Computed values

Crystal & Space group & System & Functional & Remark & Result \\
\hline
strontium ruthenium cobalt germanide Sr$_2$RuCo$_3$Ge$_4$ & C222 & - & HSE06 & - & DOS within ~0.4 eV of E$_F$ 0.257 states/eV per atom \\
Y2Pd2Au & P4/mbm & (100) surface, 7.4 Å film & LDA & doubtful & DOS within ~0.2 eV of E$_F$ 0.526 states/eV per atom \\
strontium arsenide Sr$_3$As$_2$ & Immm & (010) face, 6.0 Å thick film & r2SCAN+rVV10 & - & surface formation energy 0.50 J/m² \\
XA-type Mn$_2$FeAl & - & - & PBEsol & doubtful & elastic constant C$_{12}$ 145.6 GPa; elastic constant C$_{44}$ 121.7 GPa; maximum local spin moment 2.290 μB; VRH Poisson's ratio 0.299; longitudinal wave velocity of the polycrystalline aggregate 6.322 km s⁻¹; polycrystalline transverse sound velocity 3.384 km s⁻¹ \\
ordered Ba$_{0.25}$Sr$_{0.75}$S & Cmmm & - & PBEsol & - & computed largest spacing between adjacent energy levels near the Fermi level 2.172 eV; computed gap between the highest occupied and lowest unoccupied levels 2.172 eV \\
Rb$_2$TeBr$_4$I$_2$ & I4/m & neutral vacant tellurium site ($\mathrm{Va_{Te}}$), periodic cell with 36 atoms & HSE06 & - & computed largest spacing between adjacent energy levels near the Fermi level 1.768 eV; computed gap between the highest occupied and lowest unoccupied levels 1.768 eV \\
HfMoSn3Se10 & Cm & sheet, 1 layer & rev-vdW-DF2 & - & formation enthalpy -0.41 eV/atom \\
ordered Hf$_{0.5}$Ti$_{0.5}$S$_2$ & C2/m & 2D sheet, 3-layer stack & HSE06+D3 & - & conduction band minimum below the vacuum level 5.43 eV \\
beta-Li$_3$TaO$_4$ & C2/c & substitutional tin impurity at the tantalum site ($\mathrm{Sn_{Ta}}$), 1 of 4 replaced & HSE06 & doubtful: it includes the strain energy of another functional's geometry & energy of substitution 8.05 eV \\
BiSeBr & P3m1 & 2D sheet, thickness 1 layer & PET-MAD-S 1.6+D3(BJ) (machine-learned potential) & - & cleavage energy E$_{cl}$ 0.26 J/m² \\
Sc$_2$CSe & R3m & - & HSE06 & - & cell parameter a 3.786 angstrom; c-axis lattice parameter 20.54 angstrom; crystal density 3.534 g cm⁻³; mean nearest-neighbor separation 2.244 angstrom; shortest interatomic distance 2.054 angstrom \\
Y-Ni-Zn compound Y$_2$NiZn & - & (110)-oriented film, ≈10 Å thick, Y → Lu substitution at the outermost Y sites & PBEsol & - & mean nearest-neighbor separation 2.719 angstrom; thickness between the outermost atoms 7.213 angstrom; nearest-neighbour distance from a substitution site to the rest of the slab 2.650 angstrom \\
Mg$_6$Si$_2$N & Fm-3m & (111) face, 4.9 Å thick film & LDA & - & WF 3.70 eV \\
Co-Ni compound Co$_3$Ni & I4/mmm & (100) face, 7.0 Å thick film & HSE06 & - & DOS within ~0.2 eV of E$_F$ 0.217 states/eV per atom; near-E$_F$ spin polarization -10.36 %; maximum local spin moment 2.257 μB \\
Hf-Rh-Au compound Hf$_2$Rh$_2$Au & P4/mbm & (100) face, 11.0 Å thick film & r2SCAN & - & mean nearest-neighbor separation 2.699 angstrom; z$_{max}$ − z$_{min}$ of the slab's atomic positions 10.13 angstrom; shortest interatomic distance 2.610 angstrom \\
Hg$_7$STe$_6$ & I-4m2 & substitutional copper impurity at the mercury site ($\mathrm{Cu_{Hg}}$) (site 4 of 4), 1 of 14 replaced & r2SCAN & - & cell parameter a 4.563 angstrom; c-axis lattice parameter 44.55 angstrom; average distance from the dopant site to its 4 nearest neighbors 2.562 angstrom; ΔV$_{atom}$/V$_{atom}$ -2.685 % \\
ordered Mg$_{0.75}$Zn$_{0.25}$Ga & P-1 & neutral zinc on the gallium site ($\mathrm{Zn_{Ga}}$), periodic cell with 32 atoms & r2SCAN & - & average nearest-neighbor outward relaxation at the defect site 0.024 angstrom; maximum change in position of a host atom 0.326 angstrom \\
TiW2NbO8 & Cmm2 & (010) surface, 10.3 Å film & PBEsol & - & WF 4.31 eV \\
nickel antimonide Ni$_3$Sb & I4/mmm & - & PET-OMat-S (machine-learned potential) & without LO-TO splitting & ω$_{max}$(Γ) 244 cm^-1 \\
Hf-Cr-Pt compound HfCrPt$_6$ & P4/mmm & substitutional yttrium impurity at the hafnium site ($\mathrm{Y_{Hf}}$), 1 of 4 replaced & HSE12s & - & DOS within ~0.4 eV of E$_F$ 0.416 states/eV per atom; near-E$_F$ spin polarization -17.70 %; net magnetic moment of the simulation cell (spin only) 19.93 μB; maximum local spin moment 3.572 μB \\
InGa3Se4 & - & neutral In vacancy in a sheet, 32-atom cell & LDA & doubtful & net magnetic moment of the simulation cell (spin only) 0.446 μB; maximum local spin moment 0.094 μB \\
YPt4GaAl2 & R-3m & Pb substituting for Ga, 1 in 4 & SCAN+rVV10 & - & DOS within ~0.4 eV of E$_F$ 0.247 states/eV per atom \\
Au-Cu compound Au$_3$Cu & Pm-3m & substitutional chromium impurity at the gold site ($\mathrm{Cr_{Au}}$), doped with 8.33% chromium & PBEsol & - & cell parameter a 3.962 angstrom; average distance from the dopant site to its 12 nearest neighbors 2.773 angstrom; ΔV$_{atom}$/V$_{atom}$ -0.993 % \\
Ca3Sn & P63/mmc & (0001) surface, 11.1 Å film & r2SCAN & - & mean nearest-neighbor separation 3.364 angstrom; z$_{max}$ − z$_{min}$ of the slab's atomic positions 8.558 angstrom; shortest interatomic distance 3.279 angstrom \\
CaNi$_4$AsP$_2$ & P4/mmm & neutral phosphorus on the arsenic site ($\mathrm{P_{As}}$), pure-element reservoirs, 32-atom supercell & r2SCAN & - & formation energy -0.75 eV \\
ordered AlP$_{0.5}$As$_{0.5}$ & C222 & - & PBEsol & - & computed largest spacing between adjacent energy levels near the Fermi level 1.294 eV; computed gap between the highest occupied and lowest unoccupied levels 1.294 eV \\
Ru5Ni5IrCo & Imm2 & - & r2SCAN & - & net magnetization 0.56 μ_B/atom \\
Y2FeZnC & P4/mmm & neutral C vacancy, 30-atom cell, from the pure elements & LDA & doubtful: it includes the strain energy of another functional's geometry & formation energy 2.18 eV \\
AuBa$_{8}$N$_{2}$ & P-1 & P dopant on a N site, substituted fraction x = 1/6 & HSE06 & doubtful: the cells may differ in a second way, such as a distortion that only some of them made, so their differences needn't come from the stated change & energy of substitution -0.89 eV \\
thallium tantalum fluoride TlTaF$_6$ & R-3m & (11-20) face, 7.8 Å thick film & r2SCAN & - & ionization energy 9.09 eV \\
Fe-Pt-Ni compound FePtNi$_2$ & Pm & - & r2SCAN & - & DOS within ~0.4 eV of E$_F$ 0.766 states/eV per atom; near-E$_F$ spin polarization -59.93 %; maximum local spin moment 3.259 μB \\
NbMo$_3$Se$_6$Te$_2$ & P3m1 & substitutional iodine impurity at the tellurium site ($\mathrm{I_{Te}}$) (site 1 of 2), 1 of 8 replaced & r2SCAN-L & doubtful: it includes the strain energy of another functional's geometry & energy of substitution 0.98 eV \\